Calculated properties

- pyrite-type SiP2 (0 0 1) surface [Pa-3], 8.5 Å film: GGA-PBEsol density of states within about 0.2 eV of the Fermi level 0.090 states/eV per atom
- LaNi2Si [R-3m], (11-20) surface, 4.0 Å film: GGA-PBE (remark: doubtful: it includes the strain energy of another functional's geometry) surface energy 1.4 J/m2
- InP: r²SCAN lattice constant a 5.907 Å [lab value: a = 5.869 Å (cubic)]
- HfZr3TiN5 [R3m]: PET-MAD-S 1.6 (machine-learned potential) elastic constant C44 173.1 GPa, Poisson's ratio (Hill average) 0.238